Computed values

Within r2SCAN+rVV10, RhVO₄ [P2₁, monoclinic] is found to have a net moment of 0.0 μB/atom.

AlB₄O₆N [F4̄3m, cubic] was studied in r²SCAN, where its energy of formation equals -2.6 eV/atom.

Within r²SCAN, Ni₂Mn₃O₈ [R3̄m, rhombohedral] is found to have a volume of 11 Å³/atom.

Within r2SCANh, MnPt₃O₆ [Cmmm, orthorhombic] is found to have a band gap by r2SCANh of 1.12 eV and an excess of the least direct gap over the band gap by r2SCANh of 0.00 eV.

Within HSE, MgHgI2 [P-3m1] is found to have a computed least direct gap of 3.44 eV.

Within r2SCAN+rVV10, Sc₂CBr₂ [P3̄m1, trigonal] is found to have a density of 4.37 g/cm³, an energy above competing phases of -56 meV/atom and a cohesive energy of 5.35 eV/atom.

KAgSe [P4/nmm, tetragonal] was studied in AFQMC on cohesion (with the RPA's size correction), where its cohesive energy by AFQMC equals 2.87 eV per atom and its share of the cohesive energy that comes from correlation equals 44 %.

Within r²SCAN, InCrTeO₆ [P4₂nm, tetragonal] is found to have a computed band gap of 1.5 eV.